wurtzite AlN (space group No. 186), Li–B complex (LiAl–BAl), charge 0, spin 1, about C1 symmetry, nucleus: Al with 4 N at 1.87 to 1.96 Å, 1.96 Å from the atom with the most spin | HSE | quadrupole coupling constant CQ(²⁷Al): 6.27 MHz | asymmetry parameter η: 0.41 | local spin population from Voronoi analysis: -0.001 electrons | site-projected net spin of s character (PAW sphere): -0.003 electrons | integrated p spin density inside the atomic PAW sphere: -0.005 electrons | integrated d spin density inside the atomic PAW sphere: 0.003 electrons
free-standing ZrO2 slab (parent phase: polar orthorhombic Pca21, orientation: (101), cation layers: 8), polar along c, 1 O removed from each face per 37 Å² cell and 2 Cl added per O removed, polarity labels refer to the as-cut slab | LDA on r2SCAN+rVV10 geometries (remark: not checked against measurements; the film left that phase as it relaxed, and what it became depends on the search; the bare film is only metastable) | oxygen-to-chlorine substitution energy of the bare film per O replaced by 2 Cl (reactant HCl, byproduct H2O, negative if favorable): -3.297 eV
clean (111) surface of aluminum, Ta atom (bonded to 5 Cl, and to 4 Al of the surface) of intact adsorbed TaCl5, adsorbed at a surface density of 0.91 × 10¹⁴ per cm² | RPBE ΔSCF on r2SCAN+rVV10 geometries (remark: not checked against measurements; less sure for a transition metal in a compound) | shift in Ta 4f7/2 core ionisation energy (binding energy plus adsorbate-free surface work function) relative to tantalum attached to 5 Cl in TaCl5 gas: -5.55 eV
bixbyite In2O3 (space group Ia-3), Ag on In's site, charge -1, spin 1/2, on the In site with 6 O at a mean 2.19 Å, about C2 symmetry, nucleus: O with 3 In at 2.13 to 2.18 Å and 1 Ag at 2.29 Å, 2.29 Å from the atom with the most spin, mean of 2 alike | HSE | integrated p spin density inside the atomic PAW sphere: 0.087 electrons
WF6 adsorbed on Ge(111), with one Cl on each top Ge atom, coverage 0.80 per nm², intact | RPBE-D3//r2SCAN+rVV10 (remark: not checked against measurements) | E_ads (negative for stable adsorption): -0.21 eV
reconstructed C54 TiSi2(001) slab with 11.5 N per nm² adsorbed, reaction N(g) → N(surface), periodic surface cell, 1.57 nm² in area | rev-vdW-DF2//r2SCAN+rVV10 (remark: not checked against measurements; a rebuilt layer, which a real surface needn't reach) | ΔEr averaged over coverage from 0 to this value: -6.68 eV
Mo3Si (space group No. 223), Re-for-Mo substitution (ReMo) | PBEsol on r2SCAN geometries (remark: not checked against measurements) | solution energy of Re relative to bulk Re and bulk Mo: 0.48 eV
NiAl (space group No. 221), Bi-for-Ni substitution (BiNi), rich limits from the elemental reference phases or the onset of spontaneous vacancy formation, neglecting secondary compound phases | PBEsol on r2SCAN geometries (remark: not checked against measurements; may not be converged with the cell's size) | solution energy of Bi under Ni-rich conditions, relative to bulk Bi: 5.22 eV | solution energy of Bi under Al-rich conditions, relative to bulk Bi: 4.10 eV
luzonite Ga3AlAs4 (space group No. 215), Ru-for-Al substitution (RuAl), atomically ordered alloy | HSE | nearest-neighbour Ru–As distance, charge state -2: 2.42 Å | Δr(Ru) from the lattice site, q = -2: 0.00 Å
cubic GaP, O–Mg complex (OP–MgGa), charge 0, atom: O with 1 Mg at 2.10 Å and 3 Ga at 2.13 to 2.14 Å, part of the defect | r2SCAN ΔSCF (remark: such values missed their lab check; one k-point can split like atoms by about 0.3 eV) | ΔEB(O 1s) relative to O_P (q = +1): 0.10 eV | O 1s BE shift due to initial-state effects, relative to the O-on-P defect at q = +1: 0.11 eV | final-state contribution to the O 1s core-level shift relative to O on the P site in charge state +1: -0.01 eV
Si2N2O (space group No. 36), C–C complex (CN–CN), charge +2, atom: C with 1 C at 1.42 Å and 2 Si at 1.75 to 1.86 Å, part of the defect | r2SCAN ΔSCF (remark: such values missed their lab check; less sure, as charge may have moved towards the hole) | ΔEB(C 1s) relative to C_N (q = -1): 5.35 eV | final-state contribution to the C 1s core-level shift relative to C on the N site in charge state -1: -0.75 eV
clean (110) surface of tungsten, band of the antisymmetric W-C stretch of C bonded to O and three W (one mode per cell) at the reacting site after the step Ru(dmbd)(CO)3 → Ru(dmbd)(CO)2* + CO* (dmbd = 2,3-dimethylbutadiene), computational cell 1.1 nm² in area | GGA-PBEsol (remark: the product may have lower forms) | average length of the stretching bonds: 2.071 Å
amorphous mixed oxide of indium, gallium and zinc in the atomic proportions 3:1:2, O atom (bonded to 2 In and 1 Ga; 3.01 Å from the defect) at an O vacancy holding two H (charge 0; as two H on metals; the missing O was bonded to 1 In and 2 Zn; nearest metals Zn at 2.0 Å, In at 2.0 Å, Zn at 2.3 Å, In at 3.2 Å and Ga at 3.5 Å) | r²SCAN (remark: such values missed their lab check; a learned potential made the glass) | NQCC C_Q for ¹⁷O: 4.69 MHz | electric field gradient asymmetry parameter: 0.18
amorphous SiO2 with 4.1 OH per nm², band of the Hf-N stretch of N bonded to two C and Hf (mixed with the rock of CH3 bonded to C; the higher in wavenumber of 2 such; one mode per cell) at the reacting site before the step O-H* + O-Hf(NEtMe)3* → (O)2Hf(NEtMe)2* + HNEtMe (earlier: Hf(NEtMe)4 binds at O-H and loses NEtMe as HNEtMe), 1.5 nm² cell | GGA-PBEsol (remark: such values missed their lab check in r2SCAN+rVV10; one small patch, and a learned potential made the glass) | harm. freq.: 570 1/cm
SiO2 on Si(001) under 1.5% biaxial compression, interstitial H (charge -1; 5.1 Å into the amorphous SiO2 from the interface; nearest its centre are H at 0.0 Å, Si at 1.5 Å and O at 2.3 Å) in a stack | PBEsol on HSE06 geometries (remark: atoms' shifts narrowly missed their lab check; one small model of the interface) | Si 2p ΔBE due to the defect (initial state, single atom, r = 2.9 Å from the defect centre): -0.69 eV | defect-induced ΔEB(Si 2p) (initial state, averaged over 2 atoms 3.0 Å from the defect center): -1.17 eV | O 1s ΔBE due to the defect (initial state, single atom, r = 3.1 Å from the defect centre): -0.67 eV | defect-induced initial-state O 1s binding-energy shift for one atom 3.2 Å from the defect center (3rd highest value among 3 site types at that distance): -2.05 eV | defect-induced initial-state O 1s binding-energy shift for one atom 3.2 Å from the defect center (2nd highest value among 3 site types at that distance): -0.83 eV | initial-state ΔBE(O 1s) due to the defect (single atom, highest ΔBE of 3 site types 3.2 Å from defect center): -0.73 eV
amorphous oxide of In and Zn in the atomic ratio 2:1, O atom (bonded to 3 In; 3.44 Å from the defect) at an O vacancy holding one H (charge +1; as H on metal; the missing O was bonded to 3 In; nearest metals In at 2.0 Å, In at 2.3 Å, In at 2.4 Å, In at 3.1 Å and In at 3.2 Å) | r²SCAN (remark: such values missed their lab check; a learned potential made the glass; the structure isn't a minimum in HSE06) | NQCC C_Q for ¹⁷O: 5.65 MHz | electric field gradient asymmetry parameter: 0.37
gaseous SiH(N(CH3)2)(OCH3)2 | ωB97X-D3(BJ) | dipole moment: 1.06 D
the reaction CH2NH2* → CH2NH* + H* on Pt(111) | harmonic transition-state theory on optB88-vdW//rev-vdW-DF2 (remark: the same calculation in rev-vdW-DF2 missed its lab check on barriers) | lg(k_fwd/s⁻¹) at 200 °C: 1.2 | lg(k_fwd/s⁻¹) at 300 °C: 3.3 | lg(k_fwd/s⁻¹) at 400 °C: 4.8 | log10 of the reverse rate constant in s⁻¹ at 300 °C, per site at unit coverages: 6.2
ionizing electron–Mn(SiH3)(CO)4 collision in the gas phase that yields the Mn(SiH3)(CO)3 cation, a neutral CO fragment and 2 free electrons | PBE0-D3(BJ)//ωB97X-D3(BJ) (remark: not checked against measurements; a ground state's spin is unsure) | thermodynamic threshold (T = 0 K): 8.95 eV
bare β-Si3N4(0001), gain peak (mostly the umbrella of CH3 bonded to Si) in the infrared difference spectrum (after less before, reacting groups only, field normal to the surface, 20 cm-1 line width) of the step SiMe3(NMe2) → SiMe3* + NMe2*, 1.5 nm² cell | r2SCAN+rVV10 (remark: not checked against measurements; the product may have lower forms) | increase in IIR per cell, reported as one line of the same peak amplitude: 14 km/mol
ferroelectric o-phase (Pca21) HfO2 (001) layer between two grounded Mo (110) contacts, 8 cation planes thick, bcc Mo strained to fit the film, abrupt single-domain model, polarization counted from cubic fluorite, with 1/2 O removed for each outermost cation at its top interface, polarized away from the top interface | LDA on r2SCAN+rVV10 geometries (remark: the same calculation in HSE06 missed its lab check) | electron Schottky barrier height with polarization pointing away from the interface: 1.37 eV | electron barrier height for polarization directed toward the interface: 2.11 eV | Schottky barrier for holes ΦBp (P away from the contact): 2.96 eV | hole barrier Φh at the interface with positive bound polarization charge: 2.22 eV
reactant complex (RC) for the ligand-exchange reaction IrCl3 + Al(C2H5)3 → Ir(C2H5)Cl2 + Al(C2H5)2Cl in the gas phase, triplet electronic state | ωB97X-D3(BJ) | length of the Ir–Cl bond that is cleaved in the reaction: 2.33 Å | Mayer bond order of the reaction's scissile Ir–Cl bond: 0.56 | length of the Al–C bond that is cleaved in the reaction: 2.44 Å | Mayer bond order of the reaction's scissile Al–C bond: 0.44 | r(Ir–C) for the bond made in the reaction: 3.39 Å | Mayer bond order of the Ir–C bond formed in the reaction: 0.02
amorphous oxide of Ga and Zn in the atomic ratio 1:1, Zn atom (neighbours O at 1.93, 1.95, 1.95 and 2.06 Å; nearest metal Ga at 2.88 Å; 2.94 Å from the defect) at interstitial H (charge +1; as a hydroxyl; nearest metals Ga at 2.4 Å, Zn at 2.6 Å, Zn at 2.9 Å, Ga at 3.2 Å and Zn at 3.2 Å) | HSE06 on r2SCAN geometries (remark: such values missed their lab check; a learned potential made the glass; includes a lasting rearrangement of the glass) | electric quadrupole interaction constant C_Q(⁶⁷Zn): 14.8 MHz | electric field gradient asymmetry parameter: 0.78
*HCHO → *HCO + *H on Mo(110) predosed with chlorine to 8.9 atoms nm⁻², slab area 1.12 × 10⁻¹⁴ cm² per cell | harmonic transition-state theory on rev-vdW-DF2 (remark: this method missed its lab check on clean surfaces' barriers; the layer rearranges into a higher form than its reference, and a lower one may exist) | lg(k_fwd/s⁻¹) at 200 °C: 8.1 | lg(k_fwd/s⁻¹) at 300 °C: 9.0 | lg(k_fwd/s⁻¹) at 400 °C: 9.6 | log10 of the reverse rate constant in s⁻¹ at 300 °C, per site at unit coverages: 6.8
YAG (Y3Al5O12) (space group Ia-3d), vanadium (V, which isn't a vacancy) on Y's site | r2SCAN with HSE06 band edges (remark: such peaks were too low in GaN; this method missed its lab check on levels) | free-to-bound emission peak (radiative electron capture, initial q = +1): 3.09 eV
cyclo[CH(CH3)CH2CH2CH2CH2]* → cyclo[C(CH3)CH2CH2CH2CH2]* + H* on the Si-terminated ZrSi2(021) surface (axes c < a < b) | harmonic transition-state theory on RPBE//rev-vdW-DF2 (remark: the reactant is unbound in this method, so this means little) | lg(k_fwd/s⁻¹) at 200 °C: 0.8 | lg(k_fwd/s⁻¹) at 300 °C: 3.0 | lg(k_fwd/s⁻¹) at 400 °C: 4.5
tetragonal P42/nmc ZrO2 with Sr and W substituting 3.12% and 3.12% of the cations, respectively, stress-free, Zr30SrWO64 SQS supercell, one configuration | HSE06 on r2SCAN+rVV10 geometries (remark: the same calculation in r2SCAN+rVV10 missed its lab check) | relative energy (polar Pca2_1 phase = 0): 11.2 meV per formula unit
InGaZnO4 (space group No. 10), vacancy–Ga complex (VIn–GaZn), with an ordered cation distribution, In sublattice site surrounded by 6 O at 2.19 Å on average, net spin moment 2 μB when the charge is +2 and 1 μB when it is +1 | HSE (remark: the same atoms are lower as another defect; such energies were too low in their lab check) | vertical PL energy, conduction band electron captured by the defect at q = +2: 1.22 eV | vertical optical ionization energy, hole to the valence band, initial charge state +2: 1.80 eV
short-circuited Rh/o-Hf0.5Zr0.5O2/Rh heterostructure (polar Pca2_1 phase, all layers (111)-oriented), 6 cation planes thick, ordered alloy, fcc Rh strained to fit the film, abrupt single-domain model, polarization counted from cubic fluorite, with 1/2 O removed and 1/2 F added for each outermost cation at its top interface, polarized toward the top interface | r2SCAN+rVV10 (remark: the same calculation in HSE06 missed its lab check) | electron Schottky barrier height with polarization pointing away from the interface: 2.02 eV | electron barrier height for polarization directed toward the interface: 1.99 eV | Schottky barrier for holes ΦBp (P away from the contact): 2.54 eV | hole barrier Φh at the interface with positive bound polarization charge: 2.57 eV
complex of added bromine and a trivalent carbon center (back-bonded to three Si) near the interface in SiO2-covered polar-face 4H-SiC, d = 1.0 Å into 4H-SiC, interface 2: SiO2/C-face 4H-SiC(000-1) | r²SCAN (remark: one site in one model; the site was built around H, so may be tight; a lower structure may be missing; not checked against measurements) | passivation energy E_pass vs. Br2 molecules at EF = Ev + Eg/2 of 4H-SiC (exothermic if negative): 0.51 eV | energy of passivation by HBr with release of 1/2 H2 (exothermic if negative), Fermi level at mid-gap of 4H-SiC: 1.04 eV
Si(110), with one H on each top Si atom, then modified (added H: 9.6 per nm²), recoil ejection of H from the surface, kick along the outward normal to the H atom, which has 1 H-Si bond to the surface and is outermost, 1.25 nm² cell at 0 K | HSE06 on r2SCAN geometries (remark: the same calculation in r2SCAN missed its lab check on differences between elements' cohesive energies) | unrelaxed binding energy of H (cost of removal as a neutral atom, all atoms fixed): 3.71 eV
Nb interstitial in hydrogenated amorphous silicon nitride (a-SiN:H, 20 at.% H), defect charge 0, energetically preferred site of each cell, arithmetic mean over cells | DD-PBE0 on r2SCAN geometries (remark: not checked against measurements; the glass is a bond-switching model) | solution energy relative to an isolated Nb atom: -4.92 eV